Calculated properties

SrSiN₂ (No. 14) by DFT-r2SCAN -> heat of formation -1.39 eV per atom